Calculated properties

Within DFT-PBE, Ga₄Al₂P₃Sb₃ (#25) is found to have a crystal density of 4.361 g/cm^3, a mean nearest-neighbour (NN) spacing of 2.491 angstrom, an a-axis lattice constant of 4.137 angstrom, a b-axis length of 4.140 angstrom and a c-axis length of 17.59 angstrom.
Au₄InBi (#146) was studied in PET-OMAD-S (machine-learned potential) (remark: without LO-TO splitting), where its highest optical phonon frequency at Γ equals 173 cm⁻¹.